First-principles data

orthorhombic InAu3Sn (space group Pmmn, no. 59), (100)-oriented surface, 11.1 Å thin film
functional: r2SCAN meta-GGA
remark: doubtful
electronic density of states near the Fermi level (within about 0.2 eV): 0.427 states/eV per atom

InGaAs2 (space group R-3m), (11-20) surface, 5.8 Å film
functional: HSE06 hybrid DFT
electron work function: 4.37 eV

monoclinic ordered WSe0.5Te1.5 (space group P21/m, no. 11), isolated sheet, 2 monolayers
functional: DFT-LDA
ionization potential (IP): 4.77 eV

monoclinic Pd5Au (space group C2/m, no. 12), (010)-oriented surface, 12.4 Å thin film
functional: DFT (PBEsol)
remark: doubtful
electronic density of states near the Fermi level (within about 0.2 eV): 2.007 states/eV per atom

Pd3Zn2Al2 (space group R-3m), (0001) surface, 13.6 Å film
functional: DFT (PBEsol)
theoretical band gap E_g: 0.00 eV

rhombohedral InGa6P7 (space group R3, no. 146), Al_Ga (site 1 of 2), with 8.33% aluminum
functional: DD-r2SCANH
remark: doubtful: the k-points may have missed a band edge, or a crossing of bands
theoretical widest gap in the density of states around E_F: 2.422 eV
theoretical occupied-unoccupied gap: 2.422 eV

monoclinic ordered Hg0.25Zn0.75Te (space group Cm, no. 8), (010)-oriented surface, 4.4 Å thin film
functional: r2SCAN meta-GGA
γ_surf: 0.21 J/m^2

YAgSe2 (space group P-421m), (100) surface, 9.9 Å film
functional: HSE06 hybrid DFT
⟨d_NN⟩: 2.622 angstrom
extent of the slab's atomic coordinates along the surface normal: 9.875 angstrom
minimum distance between any two atoms: 2.513 angstrom